Compound  Symmetry  Case  Method  Remark  Result
rhombohedral Y₃ScO₆  #148  substitutional manganese on the yttrium site, 16.7% Mn substitution  MS0  -  net magnetic moment of the simulation cell (spin only) 4 μB; maximum site-projected spin moment 3.689 μB
hexagonal HfNb₂N₃  #187  -  optPBE-vdW  -  electronic DOS in a window of about ±0.4 eV centered on the Fermi energy 0.290 states/eV per atom
cubic CuInSn  #216  (110) surface, 17.8 Å thin film  r2SCAN  doubtful  electronic DOS in a window of about ±0.2 eV centered on the Fermi energy 0.300 states/eV per atom
tetragonal Ba₄InO  #88  -  r2SCAN  -  V/N 44.5 A^3/atom
monoclinic Ca₂Cu₂Si  #15  (010) surface, 11.0 Å thin film  r2SCAN+D3(BJ)  -  electronic DOS in a window of about ±0.2 eV centered on the Fermi energy 0.404 states/eV per atom
pyrite-type GeN₂  -  substitutional sulfur on the germanium site, substitution level 1/8  r2SCAN  -  cell parameter a 4.709 Å; mean dopant–neighbour distance over the 6 closest atoms 2.077 Å; volume change per atom 1.674 %
tetragonal LaGa₆  #125  (101) surface, 7.1 Å thin film  HSE06  -  electronic DOS in a window of about ±0.2 eV centered on the Fermi energy 0.306 states/eV per atom
Mg9Si5  P63/m  Al substituting for Si (site 2 of 3), 1 in 10  HSE06  -  substitution energy E_sub 0.75 eV
rhombohedral MgHfAs₂  #166  (11-20) surface, 5.7 Å thin film  LDA  -  electron work function 4.57 eV
monoclinic La₃NPBi  #11  (001) surface, 9.3 Å thin film  HSE06  doubtful: it includes the strain energy of another functional's geometry  γ_surf 0.62 J/m²
rhombohedral RhPd₃As₈  #148  substitutional gold on the palladium site, substitution level 1/6  SevenNet-0 (machine-learned potential)  -  substitution energy E_sub 0.93 eV
MgO  P3m1  N substituting for O (site 4 of 6), 1 in 24  PBEsol+SOC  -  net magnetic moment of the simulation cell (spin only) 1.001 μB; maximum site-projected spin moment 0.511 μB; largest orbital moment magnitude on any atom 0.000 μB
In2Al5As7  Cm  neutral Al vacancy (site 5 of 5), 42-atom cell, from the pure elements  PBEsol  -  defect formation energy 3.79 eV
rhombohedral ordered LuMo₀.₅W₀.₅N₃  #146  -  HSE06  -  V/N 12.1 A^3/atom
Zr₂ZnAl  -  film with its surfaces parallel to the (010) planes, ≈8-Å-thick layer with the outermost Al substituted by Ga, indices in the ordered crystal's lattice basis  r2SCAN  -  electron work function 3.31 eV
beta-Nb₂C  -  -  PBEsol+DMFT  -  largest lasting magnetic moment of any d shell in the paramagnetic regime 0.045 μB; highest instantaneous on-site magnetic moment of the d electrons 1.691 μB